First-principles data

Within WC, RhPt3 (I4/mmm) (remark: doubtful: it includes the strain energy of another functional's geometry) is found to have an E_f of -0.01 eV per atom. PrCu2Sn2 (P4/nmm, No. 129) was studied in SOGGA (remark: doubtful: it includes the strain energy of another functional's geometry), where its E_f equals -0.43 eV per atom. ScPd2Zn3 (P6/mmm) was studied in PET-MAD-S 1.6 (machine-learned potential), where its E_f equals -0.60 eV per atom. SrSeO4 (I41/a, No. 88) was studied in DFT-PBEsol, where its E_f equals -1.77 eV per atom. Measurements on SrSeO4 (P21/c) find a formation enthalpy of -1143 kJ/mol (298 K).